Calculated properties

| formula | symmetry | system | method | remark | result |
|---|---|---|---|---|---|
| Al2 C1 N1 Zr4 | P-3m1, No. 164 | substitutional P impurity at the C site, 1 in 4 | optB88-vdW | - | near-Fermi-level density of states (DOS, window half-width ≈ 0.4 eV) 0.393 states/eV per atom |
| CoNi2Si6 (cobalt nickel silicide) | Immm, No. 71 | substitutional Cu impurity at the Si site (next to 2 Co and 2 Ni), 1 in 24 | PBE | doubtful: it includes the strain energy of another functional's geometry | substitutional energy 0.71 eV |
| ordered PtGe0.5Si0.5 | Pmma, No. 51 | substitutional Sn impurity at the Ge site, 1 in 8 | LDA | doubtful | near-Fermi-level density of states (DOS, window half-width ≈ 0.4 eV) 0.215 states/eV per atom |
| Sn2PbSiGe4 | Pm | - | PET-MAD-S 1.6 (machine-learned potential) | - | formation energy from the elements 0.14 eV atom⁻¹ |